DFT results

Task: estimate the r²SCAN+D4 result for NaCdGa2 [Fm-3m] (remark: doubtful: the cell and its end members may not have kept one structure).
Answer: E_mix (ref. NaCd3 and NaGa3, both Fm-3m) 30.19 meV atom⁻¹

Q: What does MACE-MPA-0 (machine-learned potential) give for NaCd2Ga [F-43m] (remark: doubtful: the cell and its end members may not have kept one structure)?
A: The E_mix (ref. NaCd3 and NaGa3, both Fm-3m) is 15.25 meV atom⁻¹.